DFT results

GGA-PBEsol gives Mn at the In position in zincblende InAs (space group F-43m, no. 216) (charge state -1, 5 unpaired electrons) a separation between the manganese atom and each of its 4 nearest arsenic atoms of 2.49 Å.